FrPdPo in C2/m | r²SCAN+rVV10 | L* value 52 | a* coordinate in CIELAB color space -2 | CIE b* -5 | C* value in CIELAB color space 6
Zn2AuPt3 in P4/mmm, No. 123 | r²SCAN | L* value 82 | a* coordinate in CIELAB color space -1 | CIE b* 6 | C* value in CIELAB color space 6
Al13Pd2 in P-1, No. 2 | r²SCAN | L* value 91 | a* coordinate in CIELAB color space 1 | CIE b* 0.00 | C* value in CIELAB color space 1
Ru2TiAl in P4/mmm | r²SCAN | L* value 77 | a* coordinate in CIELAB color space -2 | CIE b* -4 | C* value in CIELAB color space 5